Computed values

crystal  space group  system  functional  result  measured
dicobalt boride (Co₂B)  I4/mcm  -0.8% (001) biaxial strain  r2SCAN  lattice constant a 4.881 Å; lattice constant c 4.292 Å; density 8.359 g/cm³; mean distance to the nearest neighbour 2.106 Å; shortest distance from Co to its first shell of neighbours 2.106 Å; longest distance from Co to its first shell of neighbours 2.711 Å  unstrained Co2B (C16 type, I4/mcm): a = 5.016, c = 4.221 Å; unstrained Co2B (I4/mcm): density 8100 kg/m³
MgGa₂HfO₆  R3  under uniaxial strain of +1.2% in the [112̄0] direction  r2SCAN  lattice constant a 5.131 Å; lattice constant c 13.74 Å; density 6.911 g/cm³; mean distance to the nearest neighbour 1.949 Å; shortest distance from Hf to its first shell of neighbours 2.028 Å; longest distance from Hf to its first shell of neighbours 2.160 Å  -
ordered Rb₀.₂₅K₀.₅Na₀.₂₅Br  P2/m  -1.5% (001) biaxial strain  r2SCAN  lattice constant a 7.885 Å; lattice constant b 4.559 Å; lattice constant c 8.152 Å; density 3.030 g/cm³; mean distance to the nearest neighbour 3.199 Å; shortest distance from Br to its first shell of neighbours 3.128 Å  -
SrPd₂In  P6₃/mmc  under uniaxial strain of -1% in the [112̄0] direction  r2SCAN  lattice constant a 4.627 Å; lattice constant c 10.30 Å; density 7.284 g/cm³; mean distance to the nearest neighbour 2.809 Å; shortest distance from Sr to its first shell of neighbours 3.113 Å; longest distance from Sr to its first shell of neighbours 3.721 Å  -
aluminum monosulfide (AlS)  P6₃/mmc  3 GPa  HSE06+D3  lattice constant a 3.499 Å; lattice constant c 15.25 Å; density 2.425 g/cm³; mean distance to the nearest neighbour 2.280 Å; shortest distance from S to its first shell of neighbours 2.280 Å; longest distance from S to its first shell of neighbours 2.280 Å  -
silicon carbide (SiC)  I2₁2₁2₁  15 GPa  r2SCAN  lattice constant a 4.258 Å; lattice constant b 4.370 Å; lattice constant c 8.807 Å; density 3.250 g/cm³; mean distance to the nearest neighbour 1.756 Å; shortest distance from C to its first shell of neighbours 1.586 Å  SiC (4H, P63mc) at ambient pressure: density 3.22 g/cm³ (298 K, from lattice parameters)
BaSr3Cl4Br4  I4mm  -  r2SCAN  lattice constant a 7.295 Å; lattice constant c 14.55 Å; density 3.695 g/cm³; mean distance to the nearest neighbour 3.119 Å  -
TiTaSe  P4/nmm  -  r2SCAN+D3(BJ)  lattice constant a 3.343 Å; lattice constant c 9.775 Å; density 9.355 g/cm³; mean distance to the nearest neighbour 2.635 Å; mean distance from Se to its 5 nearest neighbours 2.614 Å  -
MgPb₂SnS₄  P2/m  under uniaxial strain of +2.4% in the [100] direction  r2SCAN  lattice constant a 7.200 Å; lattice constant b 4.033 Å; lattice constant c 7.039 Å; density 5.903 g/cm³; mean distance to the nearest neighbour 2.817 Å; shortest distance from Mg to its first shell of neighbours 2.736 Å  -
cuprous chromite (CuCrO₂)  Cmcm  -  PBEsol  lattice constant a 2.958 Å; lattice constant b 4.923 Å; lattice constant c 11.49 Å; density 5.856 g/cm³; mean distance to the nearest neighbour 1.868 Å; shortest distance from Cu to its first shell of neighbours 1.835 Å  -
ordered CaS₀.₇₅Se₀.₂₅  P4/mmm  -  r2SCAN  lattice constant a 4.073 Å; lattice constant c 11.51 Å; density 2.917 g/cm³; mean distance to the nearest neighbour 2.845 Å; shortest distance from Se to its first shell of neighbours 2.880 Å; longest distance from Se to its first shell of neighbours 2.938 Å  -
CaMgO2  Pmmn  +2.4% biaxial strain in the (001) plane  r2SCAN  lattice constant a 3.224 Å; lattice constant b 4.709 Å; lattice constant c 6.328 Å; density 3.332 g/cm³; mean distance to the nearest neighbour 2.195 Å; shortest distance from Ca to its first shell of neighbours 2.318 Å  -
Rb₂NaCaF₆  Fm3̄m  3 GPa  r2SCAN  lattice constant a 8.652 Å; density 3.569 g/cm³; mean distance to the nearest neighbour 2.334 Å; shortest distance from Na to its first shell of neighbours 2.150 Å; longest distance from Na to its first shell of neighbours 2.150 Å; change in volume -6.534 %  -
ordered LiAl₀.₅Ga₀.₅I₄  C2  under uniaxial strain of -1.5% in the [001] direction  r2SCAN  lattice constant a 9.265 Å; lattice constant b 11.60 Å; lattice constant c 9.146 Å; density 3.802 g/cm³; mean distance to the nearest neighbour 2.601 Å; shortest distance from Li to its first shell of neighbours 2.784 Å  -
YCoSi  P4/nmm  -  r2SCAN  lattice constant a 3.899 Å; lattice constant c 6.844 Å; density 5.616 g/cm³; mean distance to the nearest neighbour 2.513 Å; mean distance from Si to its 4 nearest neighbours 2.313 Å  -
K₂HgSiSe₄  I4̄2m  under uniaxial strain of -1.2% in the [001] direction  r2SCAN  lattice constant a 8.046 Å; lattice constant c 6.776 Å; density 4.715 g/cm³; mean distance to the nearest neighbour 2.609 Å; shortest distance from K to its first shell of neighbours 3.328 Å; longest distance from K to its first shell of neighbours 4.023 Å  -
niobium diphosphide (NbP₂)  C2/m  under uniaxial strain of +2.4% in the [010] direction  r2SCAN  lattice constant a 8.861 Å; lattice constant b 3.374 Å; lattice constant c 7.519 Å; density 5.248 g/cm³; mean distance to the nearest neighbour 2.466 Å; shortest distance from P to its first shell of neighbours 2.194 Å  unstrained NbP2 (C2/m): density 5.392 g/cm³ (X-ray)
ordered MoSSe₀.₅Te₀.₅  Cm  +2% (100) biaxial strain  r2SCAN+D3(BJ)  lattice constant a 12.90 Å; lattice constant b 3.358 Å; lattice constant c 5.805 Å; density 6.173 g/cm³; mean distance to the nearest neighbour 2.493 Å; shortest distance from S to its first shell of neighbours 2.425 Å  -
In₂SbBi  P4̄m2  -  r2SCAN  lattice constant a 4.706 Å; lattice constant c 6.661 Å; density 6.308 g/cm³; mean distance to the nearest neighbour 2.870 Å  -
aluminum niobate (AlNbO₄)  Cmmm  +2% (100) biaxial strain  HSE06  lattice constant a 6.332 Å; lattice constant b 6.620 Å; lattice constant c 3.036 Å; density 4.799 g/cm³; mean distance to the nearest neighbour 1.963 Å; shortest distance from Al to its first shell of neighbours 1.941 Å  -
TaNbWMn  Imm2  -  r2SCAN  lattice constant a 4.450 Å; lattice constant b 4.455 Å; lattice constant c 6.295 Å; density 13.64 g/cm³; mean distance to the nearest neighbour 2.725 Å; mean distance from W to its 8 nearest neighbours 2.726 Å  -
MgLaZn₂In  F222  -  r2SCAN  lattice constant a 6.245 Å; lattice constant b 6.263 Å; lattice constant c 11.50 Å; density 6.037 g/cm³; mean distance to the nearest neighbour 2.750 Å; mean distance from La to its 16 nearest neighbours 3.491 Å  -
Pt₂RhAl  P4/mmm  -  r2SCAN  lattice constant a 3.831 Å; lattice constant c 3.910 Å; density 15.05 g/cm³; mean distance to the nearest neighbour 2.709 Å  -
Zr₄CoPd  P4/mmm  -  r2SCAN  lattice constant a 3.268 Å; lattice constant c 10.88 Å; density 7.579 g/cm³; mean distance to the nearest neighbour 2.852 Å  -
LaCoAl₅  P4/mmm  6 GPa  r2SCAN  lattice constant a 4.193 Å; lattice constant c 6.916 Å; density 4.543 g/cm³; mean distance to the nearest neighbour 2.597 Å; shortest distance from Co to its first shell of neighbours 2.450 Å; longest distance from Co to its first shell of neighbours 2.450 Å  -
B₄CO₄  I4̄  2.5 GPa  r2SCAN  lattice constant a 5.691 Å; lattice constant c 3.682 Å; density 3.321 g/cm³; mean distance to the nearest neighbour 1.501 Å; shortest distance from B to its first shell of neighbours 1.494 Å; longest distance from B to its first shell of neighbours 1.558 Å  -
ZrTi3Sb2P2  P3m1  -  r2SCAN  lattice constant a 3.695 Å; lattice constant c 12.74 Å; density 5.955 g/cm³; mean distance to the nearest neighbour 2.568 Å  -
NaBiHf₂O₆  R3  -  HSE06  lattice constant a 5.704 Å; lattice constant c 14.34 Å; density 8.442 g/cm³; mean distance to the nearest neighbour 2.110 Å  -
TaRuRh2  P4/mmm  -  PBEsol  lattice constant a 3.834 Å; lattice constant c 3.874 Å; density 14.22 g/cm³; mean distance to the nearest neighbour 2.711 Å  -
Li₄SrSb₂  R3̄m  -  HSE06  lattice constant a 4.697 Å; lattice constant c 25.30 Å; density 3.699 g/cm³; mean distance to the nearest neighbour 2.855 Å; shortest distance from Sb to its first shell of neighbours 2.724 Å; longest distance from Sb to its first shell of neighbours 3.000 Å  -
NbMoSeTe₃  P3m1  -1.5% (0001) biaxial strain  r2SCAN+rVV10  lattice constant a 3.509 Å; lattice constant c 13.95 Å; density 7.265 g/cm³; mean distance to the nearest neighbour 2.686 Å; shortest distance from Nb to its first shell of neighbours 2.587 Å; longest distance from Nb to its first shell of neighbours 2.799 Å  -
Cs₂LiInCl₆  P3̄m1  -  r2SCAN  lattice constant a 7.336 Å; lattice constant c 6.236 Å; density 3.430 g/cm³; mean distance to the nearest neighbour 2.761 Å; mean distance from Cs to its 12 nearest neighbours 3.747 Å  -